DFT results

(100)-oriented Sr₂MnO₃F surface [P4/nmm, No. 129], 3.8 Å slab / r²SCAN (remark: not the ground state) / net spin moment: 0.57 μB per atom
Cs₂CdNiF₆ [Fm3̄m, No. 225] / GGA-PBEsol (remark: not the ground state) / net spin moment: 0.20 μB per atom
(100)-oriented La₂Mn₂O₃Se₂ surface [I4/mmm, No. 139], 8.1 Å slab / HSE06 (remark: not the ground state) / net spin moment: 1.00 μB per atom
EuMoO4 [I41/a] / mTASK / net spin moment: 1.17 μB per atom
(100)-oriented double perovskite Sr₂FeMoO₆ surface [I4/m, No. 87], 5.5 Å slab / GGA-PBEsol / net spin moment: 0.40 μB per atom
ErCu2Si2 [I4/mmm], (100) surface, 5.9 Å film / HSE06 / net spin moment: 0.62 μB per atom
(110)-oriented HfTiFeIr surface [F4̄3m, No. 216], 4.4 Å slab / MS-PBEl (remark: doubtful) / net spin moment: 0.20 μB per atom
Heusler GdAu₂In / PBEsol+SOC / net spin moment: 1.76 μB per atom
HfFeRhAl, (110) thin film, roughly 9 Å in thickness, outermost Al sites occupied by Tl / HSE06 / net spin moment: 0.26 μB per atom
FeCo [Pmma] / r²SCAN / net spin moment: 2.10 μB per atom; vs lab value: FeCo (ordered CsCl type, Pm-3m): saturation moment per atom 2.5 μB (298 K, atomically ordered, approximate value)
(112̄0)-oriented PtCoGe surface [P3m1, No. 156], 4.0 Å slab / BEEF-vdW / net spin moment: 0.54 μB per atom
CoNi₂Zn [I4/mmm, No. 139] / HSE06 / net spin moment: 0.76 μB per atom